r2SCAN+rVV10 run on α-cristobalite SiO₂(101) surface with 4.9 single silanol groups per nm², C atom (in C3H9OSi; bonded to 3 H and O) of the adsorbed product of the step O-SiMe3* + H2O2 → O-SiMe2(OMe)* + H2O (earlier: SiMe3(NMe2) binds at O-H and loses NMe2 as HNMe2), adsorbed at an areal density of 0.61/nm² (remark: the product may have lower forms) finished: bond length C-H = 1.09 Å, bond length C-O = 1.43 Å, height above the adsorbate-free surface's top heavy atom = 2.1 Å
r2SCAN+rVV10 run on Mo(110) with one threefold-site O atom per two top-layer Mo atoms (2×1 periodicity), C atom (bonded to H and 2 C; one of 5 alike) of intact adsorbed aniline, adsorbed at an areal density of 0.89/nm² finished: bond length C-H = 1.08 Å, bond length C-C = 1.39 Å, height above the adsorbate-free surface's top heavy atom = 3.1 Å
r2SCAN+rVV10 run on β-Si3N4(0001) with 6.0 NH2 and 6.0 NH per nm², C atom (in C8H8O2Ru; bonded to H, 2 C and Ru; C-C 1.42 to 1.43 Å, C-Ru 2.16 Å; one of 2 alike) of the adsorbed product of the step Ru(chd)(CO)3 → Ru(chd)(CO)2* + CO (chd = 1,3-cyclohexadiene), coverage 0.67 per nm² (remark: the product may have lower forms) finished: bond length C-H = 1.08 Å, height above the adsorbate-free surface's top heavy atom = 4.0 Å
r2SCAN+rVV10 run on hydroxylated monoclinic HfO2(-111), with 2.3 terminal OH and 2.3 bridging OH per nm², C atom (in C12H27HfO3; bonded to 3 H and C; one of 9 alike) of the adsorbed product of the step O-H* + Hf(OtBu)4 → O-Hf(OtBu)3* + tBuOH, coverage 0.76 per nm² (remark: the product may have lower forms) finished: bond length C-H = 1.09 Å, bond length C-C = 1.53 Å, height above the adsorbate-free surface's top heavy atom = 4.0 Å
r2SCAN+rVV10 run on Si(100)-(2×1), with one Cl on each dimer atom, C atom (bonded to H, C and N; one of 2 alike) of intact adsorbed 1,3-dimethylimidazol-2-ylidene, coverage 0.85 per nm² (remark: a bond of the surface opens) finished: bond length C-H = 1.08 Å, bond length C-C = 1.36 Å, bond length C-N = 1.37 Å, height above the adsorbate-free surface's top heavy atom = 2.2 Å
r2SCAN+rVV10 run on gaseous isobutane, C atom (bonded to 3 H and C; one of 3 alike), molecule in vacuo finished: bond length C-H = 1.09 Å, bond length C-C = 1.53 Å
r2SCAN+rVV10 run on Ir(111), with a quarter layer of O in fcc hollows (2×2), C atom (bonded to H and 2 C, and to Ir of the surface) of intact adsorbed hexafluoroacetylacetone (enol), coverage 0.98 per nm² (remark: a bond of the surface opens) finished: bond length C-H = 1.09 Å, shortest bond length C-C = 1.47 Å, longest bond length C-C = 1.55 Å, bond length C-Ir (to the surface) = 2.15 Å, height above the adsorbate-free surface's top heavy atom = 0.9 Å
r2SCAN+rVV10 run on bare Cu(111), C atom (in C4H13AlN; bonded to 2 H, N and C) of reacted AlH3(NEtMe2) (split into C4H13AlN (on Cu) and H (on Cu)), coverage 1.14 per nm² (remark: other products may be lower) finished: bond length C-H = 1.10 Å, bond length C-N = 1.50 Å, bond length C-C = 1.51 Å, height above the adsorbate-free surface's top heavy atom = 3.3 Å
r2SCAN+rVV10 run on bare AlN(10-10), C atom (in CH3Ga; bonded to 3 H and Ga) of reacted GaMe3 (split into CH3Ga (on Al and N) and 2 × CH3 (on Al)), coverage 1.08 per nm² (remark: other products may be lower) finished: bond length C-H = 1.09 Å, bond length C-Ga = 1.93 Å, height above the adsorbate-free surface's top heavy atom = 3.2 Å
r2SCAN+rVV10 run on amorphous Al2O3 with 7.2 OH per nm², C atom (in a molecule with no bond to the surface; bonded to H and 2 C; one of 2 alike) of intact adsorbed thiophene, coverage 0.90 per nm² (remark: one small patch, and a learned potential made the glass; the surface is metastable, as it has a lower form; a bond of the surface opens) finished: bond length C-H = 1.08 Å, shortest bond length C-C = 1.37 Å, longest bond length C-C = 1.42 Å, height above the adsorbate-free surface's top heavy atom = 0.7 Å
r2SCAN+rVV10 run on uncovered (0001) face of cobalt, C atom (in C4H4S; bonded to H and C, and to 3 Co of the surface) of reacted thiophene (rearranged), adsorbed at an areal density of 1.19/nm² (remark: other products may be lower) finished: bond length C-H = 1.13 Å, bond length C-C = 1.41 Å, shortest bond length C-Co (to the surface) = 1.96 Å, longest bond length C-Co (to the surface) = 2.06 Å, height above the adsorbate-free surface's top heavy atom = 1.5 Å
r2SCAN+rVV10 run on hydroxylated monoclinic ZrO₂(1̄11) surface (4.5 bridging OH/nm²), C atom (bonded to 3 H and O) of intact adsorbed MeOH, adsorbed at an areal density of 0.75/nm² (remark: a bond of the surface opens) finished: bond length C-H = 1.09 Å, bond length C-O = 1.43 Å, height above the adsorbate-free surface's top heavy atom = 1.3 Å